Computed values

Sc$_3$Zr (110) surface (space group P4/mmm), film thickness 6.8 Å | HSEsol | work function 2.96 eV
Co$_3$Ni (111) surface (space group Pm$\bar{3}$m), film thickness 10.0 Å | rev-vdW-DF2 | work function 5.33 eV
Al$_4$Cu (10$\bar{1}$1) surface (space group R$\bar{3}$m), film thickness 4.9 Å | HSE06 | work function 4.22 eV
Ga$_3$Ge$_2$NiSc$_3$ (10$\bar{1}$0) surface (space group P$\bar{6}$2m), film thickness 5.7 Å | PBEsol | work function 3.77 eV
NO$_5$Sc$_5$ (100) surface (space group C2/m), film thickness 14.0 Å | HSE06 | work function 2.50 eV
Al$_2$PdZr$_2$ (100) surface (space group P4/mbm), film thickness 16.2 Å | HSE12 | work function 3.39 eV
Ir$_7$Rh$_3$ (010) surface (space group C2/m), film thickness 7.6 Å | HSE06 | work function 5.61 eV
AuPd$_2$Sn$_4$ (10$\bar{1}$1) surface (space group R$\bar{3}$m), film thickness 7.5 Å | optB88-vdW | work function 4.38 eV
Ga$_2$IrZr (010) surface (space group Cmcm), film thickness 9.7 Å | HSE06 | work function 3.81 eV
Sc$_3$Si$_2$Zn$_4$ (10$\bar{1}$0) surface (space group P$\bar{6}$2m), film thickness 5.6 Å | HISS (remark: doubtful) | work function 3.53 eV
GeTaV (010) surface (space group Pnma), film thickness 5.1 Å | PBEsol | work function 4.15 eV
Ti2RuAl3 (space group P63/mmc), (10-10) surface, 4.4 Å film | r2SCAN | work function 3.81 eV